Simulation summary

Compound; System; Method; Remark; Result
isolated neutral Ti–Sn atom pair; lowest electronic state found, spin-unrestricted; scalar-relativistic CCSD(T); unlike r2SCAN's; "twice the total spin projection (2S_z) at 0.5 Å 4; twice the total spin projection (2S_z) at 2 Å 0.00; twice the total spin projection (2S_z) at 2.4 Å 0.00"
isolated neutral Cl–Ar atom pair; lowest electronic state found, spin-unrestricted; scalar-relativistic r2SCAN; -; "twice the total spin projection (2S_z) at 0.45 Å 1; twice the total spin projection (2S_z) at 0.5 Å 1; twice the total spin projection (2S_z) at 0.6 Å 1; twice the total spin projection (2S_z) at 0.7 Å 3; twice the total spin projection (2S_z) at 0.8 Å 1; twice the total spin projection (2S_z) at 0.9 Å 1"
isolated neutral Li–Pd atom pair; lowest electronic state found, spin-unrestricted; scalar-relativistic r2SCAN; -; "twice the total spin projection (2S_z) at 1.4 Å 1; twice the total spin projection (2S_z) at 1.5 Å 1; twice the total spin projection (2S_z) at 1.6 Å 1; twice the total spin projection (2S_z) at 1.8 Å 1"
isolated neutral Re–Pb atom pair; lowest electronic state found, spin-unrestricted; scalar-relativistic r2SCAN; spin-contaminated, so the true ground state's may differ; "twice the total spin projection (2S_z) at 0.45 Å 1; twice the total spin projection (2S_z) at 1.6 Å 1; twice the total spin projection (2S_z) at 2.2 Å 3; twice the total spin projection (2S_z) at 2.4 Å 3"
isolated neutral Na–Cr atom pair; lowest electronic state found, spin-unrestricted; scalar-relativistic r2SCAN; -; "twice the total spin projection (2S_z) at 0.45 Å 1; twice the total spin projection (2S_z) at 0.5 Å 3; twice the total spin projection (2S_z) at 0.6 Å 3; twice the total spin projection (2S_z) at 0.7 Å 3; twice the total spin projection (2S_z) at 0.8 Å 1; twice the total spin projection (2S_z) at 0.9 Å 3"
an isolated pair of neutral Sr and Mo atoms; lowest electronic state found, spin-unrestricted; scalar-relativistic r2SCAN; -; "twice the total spin projection (2S_z) at 0.4 Å 2; twice the total spin projection (2S_z) at 0.45 Å 0.00; twice the total spin projection (2S_z) at 0.5 Å 0.00; twice the total spin projection (2S_z) at 0.6 Å 0.00; twice the total spin projection (2S_z) at 0.7 Å 0.00; twice the total spin projection (2S_z) at 0.8 Å 0.00"
isolated neutral Li–Y atom pair; lowest electronic state found, spin-unrestricted; scalar-relativistic r2SCAN; -; "twice the total spin projection (2S_z) at 0.1 Å 4; twice the total spin projection (2S_z) at 0.125 Å 4; twice the total spin projection (2S_z) at 0.15 Å 4; twice the total spin projection (2S_z) at 0.2 Å 4; twice the total spin projection (2S_z) at 0.25 Å 4; twice the total spin projection (2S_z) at 0.3 Å 4"
an isolated pair of neutral Mg and Cs atoms; lowest electronic state found, spin-unrestricted; scalar-relativistic MP2; unlike r2SCAN's; "twice the total spin projection (2S_z) at 0.45 Å 5; twice the total spin projection (2S_z) at 0.5 Å 5; twice the total spin projection (2S_z) at 0.9 Å 1"
isolated neutral S–Hf atom pair; lowest electronic state found, spin-unrestricted; scalar-relativistic r2SCAN; -; "twice the total spin projection (2S_z) at 0.25 Å 0.00; twice the total spin projection (2S_z) at 0.3 Å 0.00; twice the total spin projection (2S_z) at 0.35 Å 0.00; twice the total spin projection (2S_z) at 0.4 Å 0.00; twice the total spin projection (2S_z) at 0.45 Å 2; twice the total spin projection (2S_z) at 0.5 Å 0.00"
isolated neutral F–Zr atom pair; lowest electronic state found, spin-unrestricted; scalar-relativistic r2SCAN; -; "twice the total spin projection (2S_z) at 1 Å 3; twice the total spin projection (2S_z) at 1.1 Å 3; twice the total spin projection (2S_z) at 1.2 Å 3; twice the total spin projection (2S_z) at 1.3 Å 1; twice the total spin projection (2S_z) at 1.4 Å 1; twice the total spin projection (2S_z) at 1.5 Å 3"
an isolated pair of neutral V and Cu atoms; lowest electronic state found, spin-unrestricted; scalar-relativistic r2SCAN; -; "twice the total spin projection (2S_z) at 1.8 Å 4; twice the total spin projection (2S_z) at 2 Å 4"
isolated neutral Se–Kr atom pair; lowest electronic state found, spin-unrestricted; scalar-relativistic r2SCAN; -; "twice the total spin projection (2S_z) at 2.2 Å 0.00; twice the total spin projection (2S_z) at 2.4 Å 0.00; twice the total spin projection (2S_z) at 2.6 Å 2; twice the total spin projection (2S_z) at 2.8 Å 2; twice the total spin projection (2S_z) at 3 Å 2; twice the total spin projection (2S_z) at 3.25 Å 2"